First-principles data

C (carbon), two-dimensional (2D) nanosheet, under an in-plane biaxial strain of +1.2%; AIREBO (force field); strain energy 9.523 meV/atom; mean in-plane 2D stress (positive = tensile) 4.854 N/m
wurtzite AlSb (P63mc), +2% biaxial strain in the (10-10) plane; DFT-PBEsol; strain energy 7.320 meV/atom; mean in-plane stress σ∥ (positive = tensile) 2.087 GPa
CoCuSi2 (Pmn21), -2.25% biaxial strain in the (100) plane; MACE-MPA-0 (machine-learned potential); strain energy 4.466 meV/atom; mean in-plane stress σ∥ (positive = tensile) -2.719 GPa
Ag3Cu3AlSn (Pm), +3.6% biaxial strain in the (001) plane, other dimensions held; MACE-MPA-0 (machine-learned potential); strain energy 23.16 meV/atom; mean in-plane stress σ∥ (positive = tensile) 5.791 GPa
w-BN (P63mc), -1% biaxial strain in the (10-10) plane; DFT-PBE; strain energy 3.899 meV/atom; mean in-plane stress σ∥ (positive = tensile) -10.54 GPa
Nb3Mo3Co7 (R3m), -2% uniaxial strain along [0001]; MACE-MPA-0 (machine-learned potential); strain energy 4.565 meV/atom; σ (uniaxial, tension positive) -5.597 GPa
monoclinic Cd2As3I (No. 15), ε_biax = +4.5% in the (001) plane; PET-OMat-S (machine-learned potential); strain energy 22.52 meV/atom; mean in-plane stress σ∥ (positive = tensile) 2.571 GPa
chalcopyrite CuInSe2 (I-42d), +2.4% biaxial strain in the (100) plane, other dimensions held; DFT-PBEsol; strain energy 10.31 meV/atom; mean in-plane stress σ∥ (positive = tensile) 2.913 GPa
orthorhombic CaCdAsI (No. 25), under uniaxial strain of +3% in the [001] direction, other dimensions fixed; MACE-MPA-0 (machine-learned potential); strain energy 3.194 meV/atom; σ (uniaxial, tension positive) 0.886 GPa
AuCuSn2 (Imm2), +1.5% biaxial strain in the (100) plane; PET-MAD-S 1.6 (machine-learned potential); strain energy 3.054 meV/atom; mean in-plane stress σ∥ (positive = tensile) 1.522 GPa
rock-salt titanium(IV) carbide (No. 225), -2% [001] uniaxial strain; GFN1-xTB (tight binding); strain energy 4.708 meV/atom; σ (uniaxial, tension positive) -7.969 GPa
monoclinic Ga8Se5S3 (No. 8), ε_biax = -1.2% in the (100) plane; r2SCAN+D3(BJ); strain energy 2.998 meV/atom; mean in-plane stress σ∥ (positive = tensile) -1.667 GPa
beta-carborundum, +1.2% [110] uniaxial strain; non-SCC DFTB (tight binding); strain energy 1.991 meV/atom; σ (uniaxial, tension positive) 4.954 GPa
cubic K2SeBr6 (potassium hexabromoselenate(IV)) (No. 225), under uniaxial strain of +1% in the [110] direction, other dimensions fixed; DFT-r2SCAN; strain energy 0.190 meV/atom; σ (uniaxial, tension positive) 0.252 GPa
orthorhombic SiSe2 (Ibam), +1.5% biaxial strain in the (100) plane; PET-OMat-S+D3(BJ) (machine-learned potential); strain energy 2.160 meV/atom; mean in-plane stress σ∥ (positive = tensile) 0.804 GPa
orthorhombic NbW6 (No. 69), -1% [100] uniaxial strain; DFT-PBEsol; strain energy 2.173 meV/atom; σ (uniaxial, tension positive) -4.280 GPa
monoclinic SnGe3Se3Te (No. 6), +3.6% [100]/[010] shear strain; rev-vdW-DF2; strain energy 4.268 meV/atom; shear stress τ 1.472 GPa
tetragonal K4OI2 (No. 139), ε_biax = +2% in the (100) plane; PET-OMat-S+D3(BJ) (machine-learned potential); strain energy 3.159 meV/atom; mean in-plane stress σ∥ (positive = tensile) 0.698 GPa
cubic strontium titanium trioxide (No. 221), +0.5% [001] uniaxial strain; PET-OMat-S (machine-learned potential); strain energy 0.241 meV/atom; σ (uniaxial, tension positive) 1.271 GPa
tetragonal Cd2SeTe (No. 115), -2.4% biaxial strain in (001), no Poisson relaxation; DFT-PBEsol; strain energy 12.82 meV/atom; mean in-plane stress σ∥ (positive = tensile) -2.668 GPa
tetragonal Na4SSe (No. 123), ε_biax = +1% in the (001) plane; PET-MAD-S 1.6 (machine-learned potential); strain energy 0.840 meV/atom; mean in-plane stress σ∥ (positive = tensile) 0.545 GPa
orthorhombic CsAuSe (No. 63), +2.25% biaxial strain in (001), no Poisson relaxation; MACE-MPA-0 (machine-learned potential); strain energy 2.097 meV/atom; mean in-plane stress σ∥ (positive = tensile) 0.359 GPa
YSc2In2N5 (Imm2), -0.8% biaxial strain in the (001) plane; DFT-r2SCAN; strain energy 2.061 meV/atom; mean in-plane stress σ∥ (positive = tensile) -3.332 GPa
tetragonal monostrontium ruthenate (No. 140), -0.75% [100] uniaxial strain; PET-OMat-S (machine-learned potential); strain energy 0.308 meV/atom; σ (uniaxial, tension positive) -1.128 GPa
orthorhombic HfZrO4 (hafnium zirconate) (No. 59), +3% [010] uniaxial strain; DFT-PBEsol; strain energy 7.326 meV/atom; σ (uniaxial, tension positive) 6.952 GPa
rhombohedral WMoB4 (No. 166), ε_biax = +1.5% in the (10-10) plane; PET-OMAD-S (machine-learned potential); strain energy 8.089 meV/atom; mean in-plane stress σ∥ (positive = tensile) 9.435 GPa
Sn3GeSi2N8 (Pm), -0.75% biaxial strain in the (001) plane; DFT-PBE; strain energy 1.144 meV/atom; mean in-plane stress σ∥ (positive = tensile) -1.602 GPa
Fe3CoPdNi (Amm2), -0.75% uniaxial strain along [001]; MACE-MPA-0 (machine-learned potential); strain energy 0.163 meV/atom; σ (uniaxial, tension positive) -0.562 GPa
orthorhombic LaScO3 (Pnma), +4.5% uniaxial strain along [100]; DFT-PBEsol; strain energy 14.85 meV/atom; σ (uniaxial, tension positive) 8.118 GPa
hexagonal MgS (magnesium monosulfide) (No. 186), +2.4% biaxial strain in (0001), no Poisson relaxation; PBE+D3; strain energy 10.84 meV/atom; mean in-plane stress σ∥ (positive = tensile) 2.966 GPa
AsTe (Fm-3m), +1% biaxial strain in the (111) plane; DFT-PBE; strain energy 0.606 meV/atom; mean in-plane stress σ∥ (positive = tensile) 0.557 GPa
Sr3Ir2O7 (Ccce), +2% uniaxial strain along [100]; DFT-PBEsol; strain energy 1.665 meV/atom; σ (uniaxial, tension positive) 2.134 GPa